First-principles data

HfO$_{2}$ (P4$_{2}$/nmc), (100) slab, tetragonal structure, 17.9 Å slab, relaxed in the 1×1 cell, cut between atomic planes 1.79 Å apart, with Hf and O outermost on both sides, for the Hf atom 0.37 Å below the outermost atom; r2SCAN (remark: may depend on the slab's thickness); atomic displacement along the outward surface normal from the bulk-truncated position -0.17 Å; magnitude of the lateral shift from the unrelaxed bulk position 0.85 Å; partial charge from Bader analysis 2.61 e; shortest Hf-O interatomic distance 2.011 Å
TiN (Fm$\bar{3}$m), open step along [11-2] on the Ti-ended (111) surface, unreconstructed, one layer high, from the vicinal (153) surface with terraces 4.5 Å wide, lowest-energy edge termination in PBEsol at midway chemical potentials, whose least coordinated atom is Ti with 3 neighbours, with 1 more N atom per period than the crystal and its terraces would have, for the Ti atom with 5 neighbours within 2.53 Å; PBEsol; outward relaxation perpendicular to the vicinal surface relative to the bulk-terminated position -0.07 Å; average bond length change relative to bulk -1.0 %; mean energy of the filled d states (E$_{F}$ set to zero) -3.29 eV